First-principles data

Mn2PdTe4 (C2/m) / r²SCAN / elastic stiffness C46: 0.7 GPa
CaLaRhAu (Amm2, no. 38) / r²SCAN (remark: metallic, and in good metals electrons carry most of the heat) / bulk/shear modulus ratio: 2.66 / longitudinal sound velocity: 3.53 km/s / shear sound velocity: 1.76 km/s / mean sound speed: 1.98 km/s / Debye temperature: 203 K / κL,min: 0.47 W/(m·K)
La2PtAu (Amm2) / r²SCAN / worst-axis resistivity scaling figure of merit ρ0 × λ: 14.2 ×10⁻¹⁶ Ω m²
AgPd(SO4)2 (P-1) / r²SCAN / valence-band separation Ev1 − Ev2 within the VBM spin channel: 0.35 eV
Nb3Mo2 (I4/mmm, no. 139) / r²SCAN / worst-axis resistivity scaling figure of merit ρ0 × λ: 9.31 ×10⁻¹⁶ Ω m²
LuVO4 (P4/nbm) / r2SCAN shifted to the HSE06 gap / E_onset (direct absorption, α = 1/μm): 4.00 eV / calculated E_onset − Eg: 0.34 eV / E_onset (direct absorption, α = 10/μm): 4.47 eV / optical absorption coefficient for vertical transitions at a wavelength of 589 nm: 0.00 per μm / ideal solar cell efficiency for a 0.5 μm thick absorber with direct absorption only: 0.1 %
Sc4Pd2Ga (R-3m, no. 166) / r²SCAN / worst-axis resistivity scaling figure of merit ρ0 × λ: 20.7 ×10⁻¹⁶ Ω m²
MgHf2Zr3 (P4/mmm, no. 123) / r²SCAN / calculated Eg (with SOC): 0.00 eV
RbTlIBr (P4/mmm) / r2SCAN+rVV10 / formation energy per atom: -1.29 eV per atom
PbCdTeO6 (P-31c) / r²SCAN / effective mass of electrons: 0.24 m0
LaAtBr (Cmcm, no. 63) / r2SCAN+rVV10 / mean Bader charge on lanthanum atoms: 1.40 e / mean Bader charge on astatine atoms: -0.62 e / mean Bader charge on bromine atoms: -0.78 e
SrLa2Co (R3m) / r²SCAN / minimum La–Co interatomic distance: 2.77 Å / smallest strontium–strontium separation d_min: 4.12 Å